Calculated properties

Formula & Space group & Functional & Remark & Result \\
\hline
orthorhombic MnAl2AsO8 & Cmmm & r²SCAN & - & mean Mn spin moment together with the spin it induces in its surroundings 2.31 μB \\
cubic VCrRuGe & F-43m & r²SCAN & - & mean V spin moment together with the spin it induces in its surroundings 0.72 μB; mean Cr spin moment together with the spin it induces in its surroundings 1.71 μB \\
monoclinic La2AlCrS6 & P21/c & r²SCAN & - & mean Cr spin moment together with the spin it induces in its surroundings 3 μB \\
tetragonal NbFeAl2 & P4/mmm & r²SCAN & With all its spins parallel, the crystal lies 22 meV per spin above this order in r2SCAN, which is far more than in the model. So its spins don't follow the model, and none of these values can be relied on & mean Fe spin moment together with the spin it induces in its surroundings 1.06 μB \\
FeAlO3 & Pnma & r²SCAN & - & mean Fe spin moment together with the spin it induces in its surroundings 4.84 μB \\
hexagonal EuHg3 & P63/mmc & r2SCAN+U & - & mean Eu spin moment together with the spin it induces in its surroundings 7.34 μB \\
orthorhombic NiVTe2 & Pmna & r²SCAN & With all its spins parallel, the crystal lies 48 meV per spin above this order in r2SCAN+rVV10, which is far less than in the model. So its spins don't follow the model, and none of these values can be relied on & mean V spin moment together with the spin it induces in its surroundings 1.53 μB \\
tetragonal Ba3EuI8 & I4/mmm & r2SCAN+U & - & mean Eu spin moment together with the spin it induces in its surroundings 6.95 μB \\